Calculated properties

compound & space group & system & experiment & method & remark & result \\
\hline
Al2BP3 & I-4m2 & - & - & RPBE & - & calculated band gap 1.01 eV \\
sodium indium selenide NaInSe2 & R-3m & at 2 GPa & - & PBE+D3 & - & calculated smallest direct gap 1.307 eV \\
hafnium titanium carbide HfTiC & R3m & - & - & PET-OMat-S (machine-learned potential) & without LO-TO splitting & highest zone-center phonon 607 cm⁻¹ \\
BGa2AlN4 & P-42m & - & - & PBEsol & - & hole mass (harmonic mean over directions) 0.607 m_e; shear modulus (Hill average) 140.7 GPa; Young's modulus (Hill average) 349.7 GPa; elastic constant C11 357.1 GPa; elastic constant C12 160.6 GPa \\
tungsten molybdenum carbide WMoC & I-4m2 & - & - & PBE & - & formation energy -0.08 eV per atom \\
CsCl-type ScRu & - & (001)-plane biaxial strain: +1% & - & PBEsol+SOC & - & density of states within about 0.2 eV of the Fermi level 0.926 states/eV per atom; mean Fermi velocity 5.091 10⁵ m/s \\
rhombohedral sodium azide & - & - & formation enthalpy 21.71 kJ/mol (298 K) & LDA & - & formation energy -0.54 eV per atom \\
zirconium niobium carbide ZrNbC & R3m & - & - & SevenNet-l3i5 (machine-learned potential) & - & lowest optical phonon at the zone centre (negative if imaginary) 151.5 cm⁻¹ \\
Ag-Cu-Sn compound AgCu2Sn & P-6m2 & - & - & PBEsol & without LO-TO splitting & highest zone-center phonon 272 cm⁻¹ \\
rock-salt calcium selenide & - & +0.75% strain applied along the [001] axis & unstrained CaSe (NaCl structure, Fm-3m): band gap 3.85 eV (2 K, indirect, X-Gamma) & PBE & - & calculated band gap 2.08 eV \\
sodium tantalum nitride NaTaN2 & R-3m & (11-20)-plane biaxial strain: -2.4% & - & r2SCAN & - & electron effective mass 0.57 electron masses \\
calcium iridium silicide CaIrSi3 & I4mm & - & - & PET-MAD-S 1.6 (machine-learned potential) & - & volume 17.4 Å³ per atom \\